First-principles data

We ran PBEsol on FeHgO in C2/m and found that its cell length a is 8.821 Å, its length of lattice vector b is 3.588 Å, its c is 6.154 Å, its ρ is 9.542 g/cm³, its avg. NN distance r$_{NN}$ is 2.105 Å and its β angle of the conventional unit cell is 103.2 °. We ran r2SCAN on Vac$_{Si}^{×}$ in YAuSi in #186 (calculated in a cell of 24 atoms) and found that its density of states N(E) averaged over approximately E$_F$ ± 0.4 eV is 0.423 states/eV per atom. We ran r²SCAN+SOC on Vac$_{Ta}^{×}$ (site 1 of 2) in Ta$_2$W$_2$S$_3$Se$_5$ in #6 (calculated in a cell of 24 atoms) and found that its density of states N(E) averaged over approximately E$_F$ ± 0.4 eV is 0.238 states/eV per atom. We ran mBEEF on the (100) facet of MoPtNi$_2$ in #139 (thickness t = 9.3 Å) (remark: doubtful: it includes the strain energy of another functional's geometry) and found that its surface energy per unit area is 2.55 J m-2. When a freestanding sheet of ZrSnS$_4$ in #11 (2 layers thick) is calculated with HSE06+D3, the cleavage energy is 0.23 J m-2. When Nb substituting for Ti in a sheet of TiS2 (1 in 12) is calculated with HSE06, the calculated width of the largest electronic gap close to E$_F$ is 0.388 eV and the calculated HOMO-LUMO energy gap ΔE$_{HL}$ is 0.000 eV. We ran PET-OMat-S (machine-learned potential) on TaCo$_4$Al$_3$ in #139 and found that its elastic stiffness c44 is 118.2 GPa, its polycrystalline Poisson's ratio ν (Hill average) is 0.300, its longitudinal wave velocity of the polycrystalline aggregate is 5.889 km s⁻¹, its S-wave velocity of the polycrystalline material is 3.148 km s⁻¹ and its θ$_D$ from elastic constants is 451.9 K. When Mn$_{i}^{×}$ in MnSb$_2$O$_6$ in #162 (calculated in a cell of 27 atoms) is calculated with PBEsol+SOC, the total magnetic moment per cell is 20 μB, the maximum atom-resolved spin moment is 4.429 μB and the largest absolute orbital contribution to an atom's magnetic moment is 0.001 μB.